Calculated properties

Al2GaInP2Sb2 (#6) | LDA | incompressibility: 66 GPa
Ga2Ag3Ca (#65) | HSE | incompressibility: 67 GPa